Computed values

Crystal & Case & Theory & Remark & Transition-state energy relative to that on the clean surface, both referenced to the gas phase [eV] \\
\hline
step HCOOH* → CHOH* + O* on hfac-precovered Ru(0001) (1.3 hfac/nm²) & 1.59 nm² cell, hfac: hexafluoroacetylacetonate & r2SCAN+rVV10//rev-vdW-DF2 & the same calculation in rev-vdW-DF2 missed its lab check on clean surfaces' barriers; the clean surface's cell may differ in width & 0.18 \\
the reaction IrCp(CO)2* → IrCp(CO)* + CO* on Ir(111) precovered with 3.7 NH per nm² & 1.61 nm² cell & rev-vdW-DF2 & this method missed its lab check on clean surfaces' barriers; the layer has a lower arrangement that the search missed; the search may have missed a lower arrangement of the layer; it binds differently on the clean surface & 0.78 \\
reaction chd* → cyclo[CH2CHCHCHCHCH]* + H* on Rh(111) precovered with 2.5 Me-amd per nm² & 1.57 nm² cell, Me-amd: N,N'-dimethylacetamidinate, chd: 1,3-cyclohexadiene & optB88-vdW//rev-vdW-DF2 & the same calculation in rev-vdW-DF2 missed its lab check on clean surfaces' barriers; the clean surface's cell may differ in width; the clean surface's value is doubtful & 0.76 \\
cleavage of adsorbed (CH$_3$)$_3$CNH$_2$ to adsorbed (CH$_3$)$_3$CNH plus adsorbed H on Mo(110) precovered to 1.1 PhMe per nm² & slab cell with a surface area of 1.75 nm² & r2SCAN+rVV10//rev-vdW-DF2 & the same calculation in rev-vdW-DF2 missed its lab check on clean surfaces' barriers; the clean surface's cell may differ in width & 0.12 \\